AsH2(tBu) adsorbed on hydroxylated α-Al2O3(0001), with 15.3 bridging OH per nm², 0.73 intact molecules per nm² by ωB97M-V//r²SCAN+rVV10 (remark: not checked against measurements) -> energy of adsorption, negative when adsorption is favorable -0.55 eV